Simulation summary

formula  system  method  remark  IR intensity per cell from the dynamic dipole normal to the surface [km/mol]
Si(001)-2×1 with adsorbed H on all spectator sites  band of the symmetric Ge-H stretch of GeH3 bonded to Ge (one mode per cell) at the reacting site after the step GeH4(g) → GeH3* + H* (at the two atoms of one dimer (bare Si and bare Ge)), A_cell = 2.4 nm²  r2SCAN+rVV10  not checked against measurements; this method's intensities are noisy on Si and Ge, and weak ones by twofold or more; the product may have lower forms  30
amorphous SiO2 with 4.1 OH per nm²  band of the C-H stretch of CH2 bonded to C and N (the higher in wavenumber of 2 such; one mode per cell) at the reacting site before the step O-H* + O-Hf(NEtMe)3* → (O)2Hf(NEtMe)2* + HNEtMe (earlier: Hf(NEtMe)4 binds at O-H and loses NEtMe as HNEtMe), 1.5 nm² cell  rev-vdW-DF2  not checked against measurements; one small patch, and a learned potential made the glass  7.3